Q: What does DFT (PBE) give for GePdRu (space group P4/nmm)?
A: The density of states within about 0.2 eV of the Fermi level is 1.186 states/eV per atom, the spin polarisation near the Fermi level is -3.55 % and the largest spin moment on one atom is 0.470 μB.

Q: What does DFT (PBE) give for TlScTe2 (space group P4/mmm) (on the lattice of TlGaTe2) (remark: doubtful)?
A: The density of states within about 0.2 eV of the Fermi level is 0.776 states/eV per atom and the mean Fermi velocity is 4.025 10⁵ m/s.

Q: What does r2SCAN meta-GGA give for HfN2Zr (space group P4/mmm)?
A: The density of states within about 0.2 eV of the Fermi level is 0.297 states/eV per atom, the mean Fermi velocity is 10.58 10⁵ m/s, the shear modulus (Hill average) is 167.6 GPa, the Young's modulus (Hill average) is 418.2 GPa, the elastic constant C11 is 496.4 GPa and the elastic constant C12 is 224.7 GPa.

Task: estimate the DFT (PBE) result for indium bismuthide (space group Fm-3m).
Answer: density of states within about 0.2 eV of the Fermi level 0.694 states/eV per atom and mean Fermi velocity 10.24 10⁵ m/s

Task: estimate the r2SCAN+rVV10 result for WTeO3Se3 (space group Cmm2).
Answer: density of states within about 0.2 eV of the Fermi level 0.581 states/eV per atom

Task: estimate the WC result for N2TiZr (space group P4/mmm).
Answer: density of states within about 0.2 eV of the Fermi level 0.404 states/eV per atom and mean Fermi velocity 7.529 10⁵ m/s

Task: estimate the DFT (PBE) result for Pt (space group Fm-3m).
Answer: density of states within about 0.2 eV of the Fermi level 1.870 states/eV per atom, mean Fermi velocity 4.133 10⁵ m/s, Drude plasma energy (mean over directions) 8.498 eV and resistivity times mean free path, ρλ (mean over directions) 3.584 10⁻¹⁶ Ω m²
Measurements on it find a plasma energy of 5.1 eV.

Task: estimate the DFT (PBE) result for B20 manganese monosilicide (+0.8% uniaxial strain along [111]).
Answer: density of states within about 0.2 eV of the Fermi level 0.652 states/eV per atom, spin polarisation near the Fermi level -37.60 % and largest spin moment on one atom 0.935 μB
As measured, unstrained MnSi (B20, P213) has an ordered moment of 0.4 μB (for Mn, approximate, low-temperature helical phase).